When the band of the antisymmetric C-H stretch of CH3 bonded to C (12 modes per cell) at the reacting site after the step O-H* + Hf(OiPr)4 → O-Hf(OiPr)3* + iPrOH on α-cristobalite SiO₂(101) slab bearing 4.9 single silanols (≡Si-OH) per square nanometer of surface (simulation cell of 1.6 nm²) is calculated with r2SCAN+rVV10 (remark: the product may have lower forms), the ⟨d⟩ of the stretching bonds is 1.093 Å and the Cartesian IFC between the bonded atoms in the bond direction is 29.8 eV/Å².